Computed values

PBEsol run on CuGaC4P2N2 [Cmm2] finished: low-frequency dielectric constant = 3.9
PBEsol run on trigonal CdCl6KTl [#149] finished: low-frequency dielectric constant = 7.5
PBEsol run on orthorhombic CsNa2O6RbTi2 [#38] finished: low-frequency dielectric constant = 11.2
PBEsol run on chalcopyrite N2SiZn, at a pressure of 15 GPa finished: low-frequency dielectric constant = 8.7
PBEsol run on rhombohedral AlPSZn [#160] finished: low-frequency dielectric constant = 9.9
PBEsol run on rhombohedral CsS2Sc [#166] finished: low-frequency dielectric constant = 15.4
PBEsol run on monoclinic As2BaGeO8 [#12], biaxial ε_∥ = -1%, (001) plane finished: low-frequency dielectric constant = 11.6
r2SCAN+D3(BJ)-ATM run on trigonal Al2GaIn3N6 [#156] (remark: doubtful) finished: low-frequency dielectric constant = 10.7